Simulation summary

four-coordinate vacancy adjacent to Ti and Mg in the polar phase of HfO2 (Δμ(O) = −4.5 eV) was studied in HSE06, where its thermal ionization energy of the first trapped electron equals 2.40 eV, its effective U equals 0.949 eV and its binding energy (BE) equals 1.98 eV.